DFT results

r2SCAN + Landauer transport run on Co solute at the Ir Σ5(210)[001] STGB (fcc), replacing Ir, 3.03 solute atoms per nm² (remark: this method missed its lab check on pure metals' clean boundaries; what a magnetic solute adds depends strongly on the functional; may not be converged) finished: specific resistance for spin-up electrons = 1.31 fΩ m², RA_↓ = 1.21 fΩ m²
r2SCAN + Landauer transport run on the Σ13 (31-40)[0001] symmetric tilt grain boundary in hcp Ti (remark: this method missed its lab check; a lower structure may exist) finished: specific resistance for spin-up electrons = 6.14 fΩ m², RA_↓ = 6.16 fΩ m²
PBEsol + Landauer transport run on Mn at the (11-21)[1-100] symmetric tilt grain boundary in hcp Ru, replacing Ru, 1.19 solute atoms per nm² (remark: the same calculation in r2SCAN missed its lab check on pure metals' clean boundaries; the functionals differ widely on the added resistance; what a magnetic solute adds depends strongly on the functional; may not be converged) finished: specific resistance for spin-up electrons = 0.847 fΩ m², RA_↓ = 0.872 fΩ m²
r2SCAN + Landauer transport run on Co substituting for Al at the Σ5 (310)[001] symmetric tilt grain boundary in CsCl-type RuAl, 3.55 solute atoms per nm² (remark: this method missed its lab check on pure metals' clean boundaries; what a magnetic solute adds depends strongly on the functional; may not be converged) finished: specific resistance for spin-up electrons = 5.25 fΩ m², RA_↓ = 5.19 fΩ m²
LDA + Landauer transport run on Co at the Σ11 (113)[1-10] STGB in fcc Cu, replacing Cu, 3.14 solute atoms per nm² (remark: the same calculation in r2SCAN missed its lab check on pure metals' clean boundaries; the solute hardly binds there; the solute's site lies off the boundary plane; the functionals differ widely on the added resistance; what a magnetic solute adds depends strongly on the functional; may not be converged) finished: specific resistance for spin-up electrons = 0.234 fΩ m², RA_↓ = 1.26 fΩ m²
r2SCAN + Landauer transport run on Mn at the Σ9 (114)[1-10] symmetric tilt grain boundary in bcc Mo, substituting for Mo, 1.19 solute atoms per nm² (remark: this method missed its lab check on pure metals' clean boundaries; what a magnetic solute adds depends strongly on the functional; the functionals differ on the solute's moment; may not be converged) finished: specific resistance for spin-up electrons = 1.85 fΩ m², RA_↓ = 1.72 fΩ m²
r2SCAN + Landauer transport run on Co_Al substitution at the Σ3 (112)[1-10] STGB in CsCl-type NiAl, number of solute atoms per unit GB area = 4.98 nm⁻² (remark: this method missed its lab check on pure metals' clean boundaries; the solute changed the boundary's structure; the functionals differ widely on the added resistance; what a magnetic solute adds depends strongly on the functional; the functionals differ on the solute's moment; may not be converged) finished: specific resistance for spin-up electrons = 0.594 fΩ m², RA_↓ = 1.50 fΩ m²
LDA + Landauer transport run on Mn on the Al site at the Σ5 (210)[001] symmetric tilt grain boundary of L1_2 Al3Sc, number of solute atoms per unit GB area = 2.68 nm⁻² (remark: the same calculation in r2SCAN missed its lab check on pure metals' clean boundaries; what a magnetic solute adds depends strongly on the functional; may not be converged) finished: specific resistance for spin-up electrons = 5.06 fΩ m², RA_↓ = 4.14 fΩ m²
PBEsol + Landauer transport run on Co on the Al site at the (101)[010] symmetric tilt grain boundary of θ-CuAl2, number of solute atoms per unit GB area = 1.08 nm⁻² (remark: the same calculation in r2SCAN missed its lab check on pure metals' clean boundaries; a lower structure of the clean boundary exists; what a magnetic solute adds depends strongly on the functional; the functionals differ on the solute's moment; may not be converged; its magnetic state is unsure) finished: specific resistance for spin-up electrons = 1.37 fΩ m², RA_↓ = 1.37 fΩ m²
PBEsol + Landauer transport run on Co substituting for Si at the (011) twin boundary in C54 TiSi2, 3.53 solute atoms per nm², with a the shortest axis and c the longest (remark: the same calculation in r2SCAN missed its lab check on pure metals' clean boundaries; what a magnetic solute adds depends strongly on the functional; the functionals differ on the solute's moment; may not be converged; its magnetic state is unsure) finished: specific resistance for spin-up electrons = 3.88 fΩ m², RA_↓ = 3.82 fΩ m²
r2SCAN + Landauer transport run on Co solute at the Rh Σ5(310)[001] STGB (fcc), replacing Rh, 4.38 solute atoms per nm² (remark: this method missed its lab check on pure metals' clean boundaries; the solute changed the boundary's structure; the functionals differ widely on the added resistance; what a magnetic solute adds depends strongly on the functional; may not be converged) finished: specific resistance for spin-up electrons = 1.12 fΩ m², RA_↓ = 1.09 fΩ m²
r2SCAN + Landauer transport run on Mn substituting for Co at the Σ11 (113)[1-10] symmetric tilt grain boundary in fluorite CoSi2, 1.07 solute atoms per nm² (remark: this method missed its lab check on pure metals' clean boundaries; the functionals differ widely on the added resistance; what a magnetic solute adds depends strongly on the functional; the functionals differ on the solute's moment; may not be converged) finished: specific resistance for spin-up electrons = 3.75 fΩ m², RA_↓ = 3.62 fΩ m²
LDA + Landauer transport run on the C40 VSi2(0001) / 7 atomic planes of N-terminated rock-salt TiN(111) / C40 VSi2(0001) junction, listed from the bottom up, matched at 3:7:3 surface cells, strained by up to 0.6%, each crystal's close-packed rows turned from the last one's by 18° then 18° (remark: the same calculation in r2SCAN missed its lab check on sharp joins of pure metals; an idealized interface; its magnetic state is unsure; a lower structure may exist) finished: specific resistance for spin-up electrons = 10.5 fΩ m², RA_↓ = 10.5 fΩ m²
r2SCAN + Landauer transport run on Os2Al3-type Ru2Al3(110) / 8 F atoms nm⁻² / Os2Al3-type Ru2Al3(110), stack given from the bottom upwards, close-packed rows aligned (remark: this method missed its lab check on sharp joins of pure metals; an idealized interface; a lower structure may exist) finished: specific resistance for spin-up electrons = 10.2 fΩ m², RA_↓ = 10.6 fΩ m²
r2SCAN + Landauer transport run on fcc Ir(111) / L10 TiAl(101) junction, bottom → top, 4:2 surface cells, ε_max = 2.5%, close-packed rows ∥ (remark: this method missed its lab check on sharp joins of pure metals; an idealized interface; its magnetic state is unsure) finished: specific resistance for spin-up electrons = 2.51 fΩ m², RA_↓ = 2.76 fΩ m²
LDA + Landauer transport run on Mo/Mo2O5/Mo sandwich with bcc (110) leads and ~7 Å of melt-quenched Mo2O5, min. energy over 3 small samples, stack read from bottom to top, orientation relationship: close-packed rows parallel (remark: the same calculation in r2SCAN missed its lab check on sharp joins of pure metals; a learned potential made the glass; the film has reacted with the leads; its magnetic state is unsure) finished: specific resistance for spin-up electrons = 9.99 fΩ m², RA_↓ = 9.99 fΩ m²